According to PBEsol, Sn2GeSi5 (P3m1) has a C44 of 35.31 GPa, a Poisson's ratio (Hill) of 0.260, a theoretical Vickers hardness (H_v, empirical model) of 6.109 GPa, a longitudinal acoustic velocity (polycrystalline average) of 5.616 km/s, a v_t (polycrystal) of 3.199 km/s and a Debye temperature Θ_D from the average sound velocity of 368.8 K.
According to PBEsol, Li2ZnBrCl3 (Cm) has a low-frequency dielectric constant of 5.0.
At the PBEsol level, Bi3Sb2S (P-3m1) shows a DOS within ~0.2 eV of E_F of 0.545 states/eV per atom, a G_Hill of 18.54 GPa, an E_VRH of 50.53 GPa, a C11 of 93.56 GPa, a C12 of 52.66 GPa and a C13 of 50.00 GPa.
At the optB88-vdW level, RbAuC2 (P42/mmc) shows a heat of formation of 0.09 eV/atom.
According to r2SCAN, AsTe2 (C2/m) (+1.5% shear strain between [001] and [010]) has a theoretical band gap E_g of 0.00 eV.
According to r2SCAN+D3(BJ), CuAgTe4O10 (P-1) has an atomic volume of 14.5 Å³ per atom.
According to HSE06+D3(BJ), InAl2Se3 (C2/m) has an atomic volume of 25.3 Å³ per atom.
According to BLYP, Mg2HgSn (Fm-3m) (remark: without LO-TO splitting) has an ω_max(Γ) of 128 cm⁻¹.
At the PBEsol level, MgSnAsSb (R3m) shows a wavenumber of the lowest-lying optical phonon at the Brillouin zone centre (negative if imaginary) of 42.58 cm⁻¹, an isotropic average of the lattice thermal conductivity tensor at 300 K of 8.202 W/(m K), an in-plane (⊥ c) lattice thermal conductivity at 300 K of 10.05 W/(m K), a c-axis phonon thermal conductivity κ_ph at T = 300 K of 4.497 W/(m K) and a direction-averaged lattice contribution to the thermal conductivity at 300 K with every element isotopically pure of 8.392 W/(m K).
According to MACE-MPA-0 (machine-learned potential), tungstic oxide (P-421m) (+0.75% biaxial strain in the (001) plane) (remark: doubtful; without LO-TO splitting) has an ω_max(Γ) of 966 cm⁻¹.
According to MS-B86bl, Cu5Al (F-43m) has a heat of formation of -0.01 eV/atom.
According to PET-MAD-S 1.6 (machine-learned potential), ZnInF5 (C2/c) has an atomic volume of 13.4 Å³ per atom.